Calculated properties

When Sr₃AlN₃ [C2/m] is calculated with r²SCAN+rVV10, the ρ is 4.70 g/cm^3, the decomposition energy ΔEd (compound minus competing phases) is 28 meV atom⁻¹ and the cohesive energy is 4.47 eV atom⁻¹.
We ran HSE on Hf₂N₂Te [P6₃/mmc] and found that its ρ is 10.48 g/cm^3 and its decomposition energy ΔEd (compound minus competing phases) is -31 meV atom⁻¹.
When La₆Y₁₃Pt₄₅ [R3m] is calculated with r²SCAN, the ρ is 15.04 g/cm^3, the decomposition energy ΔEd (compound minus competing phases) is 145 meV atom⁻¹, the cohesive energy is 6.18 eV atom⁻¹ and the DOS at the Fermi level is 0.27 per eV per atom.
We ran r²SCAN on LuNi [I4₁/amd] and found that its ρ is 10.48 g/cm^3, its decomposition energy ΔEd (compound minus competing phases) is 10 meV atom⁻¹, its cohesive energy is 4.93 eV atom⁻¹ and its DOS at the Fermi level is 0.70 per eV per atom.
When MgSc2Se4 [Pmma] is calculated with r²SCAN, the ρ is 4.25 g/cm^3, the decomposition energy ΔEd (compound minus competing phases) is 100 meV atom⁻¹ and the cohesive energy is 4.57 eV atom⁻¹.
When Sc₄NiSb₄ [P4̄3m] is calculated with r²SCAN, the ρ is 5.70 g/cm^3, the decomposition energy ΔEd (compound minus competing phases) is 44 meV atom⁻¹, the cohesive energy is 4.47 eV atom⁻¹ and the DOS at the Fermi level is 0.19 per eV per atom.
We ran r²SCAN on PbCdTeO₆ [C2] and found that its ρ is 7.56 g/cm^3, its decomposition energy ΔEd (compound minus competing phases) is -2 meV atom⁻¹ and its cohesive energy is 3.71 eV atom⁻¹.
When ullmannite-type PdSbSe is calculated with r²SCAN, the ρ is 7.82 g/cm^3, the decomposition energy ΔEd (compound minus competing phases) is -71 meV atom⁻¹, the cohesive energy is 3.50 eV atom⁻¹ and the DOS at the Fermi level is 0.42 per eV per atom. Experimentally, PdSbSe (P213) has a density of 8.09 g/cm³ (milotaite, calculated from X-ray cell).
When MnSn₂ [I4/mcm] is calculated with r²SCAN, the ρ is 7.68 g/cm^3, the decomposition energy ΔEd (compound minus competing phases) is 49 meV atom⁻¹, the cohesive energy is 3.23 eV atom⁻¹ and the DOS at the Fermi level is 0.36 per eV per atom.
When antiperovskite Ni₃InN is calculated with r²SCAN+rVV10, the ρ is 9.05 g/cm^3, the decomposition energy ΔEd (compound minus competing phases) is -46 meV atom⁻¹, the cohesive energy is 4.61 eV atom⁻¹ and the DOS at the Fermi level is 0.30 per eV per atom.
When Mg₃TeO₆ [R3] is calculated with r²SCAN, the ρ is 4.65 g/cm^3, the decomposition energy ΔEd (compound minus competing phases) is 10 meV atom⁻¹ and the cohesive energy is 4.77 eV atom⁻¹. Experiment gives Mg3TeO6 (R-3) a density of 4.45 g/cm³ (single crystal, X-ray density, X-ray diffraction).
When ordered Hf₀.₅Ti₀.₅O₂ [P1̄] is calculated with r²SCAN, the ρ is 7.40 g/cm^3, the decomposition energy ΔEd (compound minus competing phases) is 16 meV atom⁻¹ and the cohesive energy is 7.28 eV atom⁻¹. In experiments on Hf0.5Ti0.5O2 (Pbcn), the density is 7.21 g/cm³.
When GdSnI₈O₂₃F [P1] is calculated with r²SCAN+rVV10, the ρ is 5.07 g/cm^3, the decomposition energy ΔEd (compound minus competing phases) is 54 meV atom⁻¹ and the cohesive energy is 3.28 eV atom⁻¹.
When LiAlSi₂As₄ [I4̄] is calculated with r²SCAN, the ρ is 3.75 g/cm^3, the decomposition energy ΔEd (compound minus competing phases) is 18 meV atom⁻¹ and the cohesive energy is 3.61 eV atom⁻¹.
When Ta₃₅MoN₁₈ [Cm] is calculated with r²SCAN, the ρ is 15.50 g/cm^3, the decomposition energy ΔEd (compound minus competing phases) is 14 meV atom⁻¹, the cohesive energy is 7.87 eV atom⁻¹ and the DOS at the Fermi level is 0.31 per eV per atom.
We ran GGA-PBEsol on Ti₂Cr₇FeAs₆S₂ [P1̄] and found that its ρ is 6.80 g/cm^3, its decomposition energy ΔEd (compound minus competing phases) is 102 meV atom⁻¹ and its DOS at the Fermi level is 0.42 per eV per atom.
When Li2ZnF4 [Fd-3m] is calculated with r²SCAN, the ρ is 3.65 g/cm^3, the decomposition energy ΔEd (compound minus competing phases) is 24 meV atom⁻¹ and the cohesive energy is 4.06 eV atom⁻¹.
When La₃Ga₂CrO₉ [C2] is calculated with r²SCAN+U, the ρ is 7.06 g/cm^3 and the decomposition energy ΔEd (compound minus competing phases) is 2 meV atom⁻¹.
We ran r²SCAN+rVV10 on BiSc₄IrSb₄I₃₀ [P1] and found that its ρ is 5.08 g/cm^3, its decomposition energy ΔEd (compound minus competing phases) is 10 meV atom⁻¹ and its cohesive energy is 2.80 eV atom⁻¹.
We ran r²SCAN on Cs₂Rb₆K₆Si₄Te₃F₂₄ [R3̄m] and found that its ρ is 3.19 g/cm^3, its decomposition energy ΔEd (compound minus competing phases) is 11 meV atom⁻¹ and its cohesive energy is 4.25 eV atom⁻¹.
We ran r²SCAN+rVV10 on LaI₂Cl [P2₁/m] and found that its ρ is 5.21 g/cm^3, its decomposition energy ΔEd (compound minus competing phases) is 5 meV atom⁻¹ and its cohesive energy is 4.25 eV atom⁻¹.
When Ca₃BeV₁₂O₃₂ [P1] is calculated with r²SCAN+U, the ρ is 3.26 g/cm^3 and the decomposition energy ΔEd (compound minus competing phases) is 44 meV atom⁻¹.
We ran r²SCAN on MnAlN₂ [P3m1] and found that its ρ is 4.21 g/cm^3, its cohesive energy is 5.04 eV atom⁻¹ and its DOS at the Fermi level is 0.275 per eV per atom.
When Zr8AgAl2Pb4N4 [Pm] is calculated with GGA-PBEsol, the ρ is 8.26 g/cm^3, the decomposition energy ΔEd (compound minus competing phases) is 86 meV atom⁻¹ and the DOS at the Fermi level is 0.33 per eV per atom.